First-principles data

HSE12 run on ordered Hg0.75Zn0.25Te (space group R3m) finished: calculated smallest direct gap = 0.611 eV
r2SCAN run on Y2OsPt3Si4 (space group P-4m2), +2.4% biaxial strain in the (001) plane finished: lattice constant a = 4.226 Å, lattice constant c = 9.705 Å, density = 10.21 g/cm³, mean distance to the nearest neighbour = 2.571 Å, shortest distance from Si to its first shell of neighbours = 2.398 Å, longest distance from Si to its first shell of neighbours = 2.459 Å
PET-OMAD-S (machine-learned potential) run on Zn3Sb2 (space group P-3m1) finished: volume = 21 Å³/atom
PET-OMAD-S (machine-learned potential) run on Ga4AlAs2Sb3 (space group Imm2), -1% biaxial strain in the (100) plane finished: energy relative to the unstrained cell = 1.928 meV/atom, mean in-plane stress, positive in tension = -1.166 GPa
Stillinger-Weber (force field) run on Cd5ZnSSe5 (space group P3m1) finished: shear modulus (Hill average) = 32.92 GPa, Young's modulus (Hill average) = 83.21 GPa, elastic constant C11 = 105.6 GPa, elastic constant C12 = 39.11 GPa, elastic constant C13 = 32.77 GPa, elastic constant C33 = 108.0 GPa
PET-OMat-S (machine-learned potential) run on ZrTiSi (space group I4/mmm) (remark: without LO-TO splitting) finished: highest zone-center phonon = 331 cm-1
revTPSS run on c-BN finished: onset of strong absorption (10 per μm) = 9.139 eV, reflectance at 589 nm = 13.66 %, refractive index at 589 nm = 2.172, extinction coefficient at 589 nm = 0.000, refractive index at 193 nm = 2.448, extinction coefficient at 193 nm = 0.000 [measured: refractive index 2.117 (cubic (zincblende), at 589 nm, 300 K)]
r2SCAN run on rock-salt YN, uniaxial strain ∥ [001]: +0.75% finished: energy relative to the unstrained cell = 0.746 meV/atom, uniaxial stress, positive in tension = 2.151 GPa
SG4 run on Sc4RuAu2Ga (space group R-3m) finished: density of states within about 0.2 eV of the Fermi level = 0.633 states/eV per atom
HSE06 run on Pb3O4 (space group P42/mbc), -1% biaxial strain in the (100) plane finished: calculated band gap = 2.1 eV [measured: unstrained Pb3O4 (red lead, P42/mbc): band gap 2.14 eV]
PBEsol run on YWO4 (space group Cmmm) finished: density of states within about 0.2 eV of the Fermi level = 0.432 states/eV per atom
mBJ run on CTe2 (space group P42/mnm), at 2 GPa (remark: doubtful) finished: hole mass (harmonic mean over directions) = 0.377 m_e